Computed values

trigonal Ba$_3$HfZrTiO$_9$ (space group P3m1) was studied in optB88-vdW, where its V/N equals 14.3 Å³/atom. Within DFT-PBEsol, rhombohedral ordered K$_{0.5}$Na$_{0.5}$F (space group R-3m) is found to have an E$_{form}$ of -2.42 eV/atom. Ca3PCl3 (space group Cmmm) was studied in DFT-r2SCAN, where its E$_{form}$ equals -2.32 eV/atom. Within EAM (force field), orthorhombic Ta-W-Mo compound Ta$_3$W$_4$Mo (space group Pmm2) is found to have a K$_0$ of 238 GPa. Within DFT-HSE06, tetragonal Fe-Ni compound Fe$_5$Ni (space group P4/mmm) (remark: not the ground state) is found to have a magnetic moment of 2.63 μB per atom. orthorhombic Cd$_2$TlPN$_4$ (space group Pmn2$_1$) was studied in DFT-r2SCAN, where its V/N equals 13.9 Å³/atom. Within DFT-PBEsol, monoclinic ordered In0.25Ga0.25Al0.5P0.5Sb0.5 (space group P2, monoclinic) is found to have a K$_0$ of 63 GPa. Within DFT-r2SCAN, monoclinic AgSb$_3$S$_6$ (space group C2/m) (remark: doubtful: the gap is so narrow that the bands may be crossed or inverted) is found to have a calculated band gap E$_g$ of 0.07 eV.